## hexagonal TiMoN₂ (titanium molybdenum nitride) [No. 187], +1.6% equibiaxial strain in (0001), other strain components zero
PBE results
calculated energy band gap: 0.00 eV

## cubic Mg₂AlTaO₆ (magnesium aluminum tantalum oxide) [No. 225]
MACE-MPA-0 (machine-learned potential) results
remark: without LO-TO splitting
highest phonon wavenumber at q = 0 (without LO–TO splitting): 929 cm^-1

## monoclinic Tl₂SrPbI₆ (thallium strontium lead iodide) [No. 12], under biaxial strain of -4.5% in the (001) plane
r2SCAN results
orientationally averaged effective hole mass (harmonic average): 0.590 m0
strain-induced change in total energy: 17.89 meV per atom
half-trace of the in-plane stress tensor (compression negative): -1.573 GPa

## cubic ZrSi₅N₈ [No. 216]
GFN1-xTB (tight binding) results
remark: without LO-TO splitting
highest phonon wavenumber at q = 0 (without LO–TO splitting): 889 cm^-1